Compound, Symmetry, System, Functional, Remark, Result
Si, Fd-3m, "interstitial O at the 90° Shockley partial, Burgers vector 1/6⟨112⟩, line along ⟨110⟩, glide plane (111), core structure: glide set, with the double-period reconstruction, one defect per 15.4 Å of line", HSE06 on r²SCAN geometries, the same calculation in r2SCAN missed its lab check, "segregation energy to the dislocation with EF at VBM + 0.09 eV, sign chosen so that positive means attraction 1.07 eV; segregation energy to the dislocation with EF at VBM + 0.97 eV, sign chosen so that positive means attraction 1.07 eV"
Ru, P6₃/mmc, "Y substituting for Ru at the basal ⟨a⟩ edge dislocation, slip vector 1/3⟨11-20⟩, slip plane (0001), line sense along ⟨1-100⟩, linear defect density 1 per 9.3 Å", RPBE on PBEsol geometries, the same calculation in r2SCAN missed its lab check in other metals, binding energy to the dislocation (positive = attractive) 3.02 eV
GaAs, F-43m, "Ga vacancy at the As core of the 30° Shockley partial, Burgers vector 1/6⟨112⟩, line along ⟨110⟩, glide plane (111), core structure: glide set, with its core atoms paired along the line, one defect per 16.0 Å of line", dielectric-dependent r²SCAN hybrid on r²SCAN geometries, "the same calculation in r2SCAN missed its lab check in Si; includes the potential of a charged line, which depends on the cell", "defect–dislocation interaction energy at defect charge q = -2, with attraction counted as positive 1.22 eV"
Mo, Im3̄m, "substitutional Mn (Mo site) at the mixed-character 1/2⟨111⟩ dislocation with 71° between line and Burgers vector, slip vector 1/2⟨111⟩ on (110), line sense along ⟨111⟩, one defect per 8.1 Å of dislocation length", PBEsol, the same calculation in r2SCAN missed its lab check in other metals, binding energy to the dislocation (positive = attractive) 1.04 eV
GaN, P6₃mc, "As substituting for N at an a-type threading edge dislocation (TED), Burgers vector 1/3⟨11-20⟩, line along [0001], glide plane (1-100), core structure: 5/7 ring, one defect per 10.4 Å of line", r2SCAN, this method missed its lab check in Si, "dislocation binding energy (positive = attractive), EF at 51% of the gap above the VBM, charge +2 at the core and 0 in the bulk 2.90 eV; defect–dislocation interaction energy at defect charge q = +1, with attraction counted as positive 4.08 eV; defect–dislocation interaction energy at defect charge q = 0, with attraction counted as positive 2.63 eV"
SiC, P6₃mc, "B_C at the Si-core 30° Shockley partial in the basal plane, 4H polytype, Burgers vector 1/3⟨1-100⟩, line along ⟨11-20⟩, glide plane (0001), core structure: glide set, with its core atoms paired along the line, one defect per 12.3 Å of line", dielectric-dependent r²SCAN hybrid on r²SCAN geometries, the same calculation in r2SCAN missed its lab check in Si, "defect–dislocation interaction energy at defect charge q = -1, with attraction counted as positive 0.55 eV"
W, Im-3m, "Cr on W's site at the 1/2⟨111⟩ screw dislocation, Burgers vector 1/2⟨111⟩, line along ⟨111⟩, one defect per 8.2 Å of line", r²SCAN on PBEsol geometries, this method missed its lab check, binding energy to the dislocation (positive = attractive) 0.17 eV
Ge, Fd-3m, "interstitial Li at the 90° Shockley partial, Burgers vector 1/6⟨112⟩, line along ⟨110⟩, glide plane (111), core structure: glide set, with the double-period reconstruction, one defect per 16.1 Å of line", HSE06 on r²SCAN geometries, the same calculation in r2SCAN missed its lab check in Si; an electronic state is unsure, "defect–dislocation interaction energy at defect charge q = +1, with attraction counted as positive 0.25 eV"
Cu, Fm3̄m, "Rh_Cu at the 1/2⟨110⟩ edge dislocation, slip vector 1/2⟨110⟩ on (111), line sense along ⟨112⟩, one defect per 8.7 Å of dislocation length", PBEsol, the same calculation in r2SCAN missed its lab check, binding energy to the dislocation (positive = attractive) 0.08 eV
Ti, P6₃/mmc, "zinc on the titanium site at the prism-plane a-type edge dislocation, 1/3⟨11-20⟩(11̄00) slip system, line direction ξ = [0001], 1 defect per 9.2 Å of line length", PBEsol, the same calculation in r2SCAN missed its lab check in other metals, binding energy to the dislocation (positive = attractive) 0.34 eV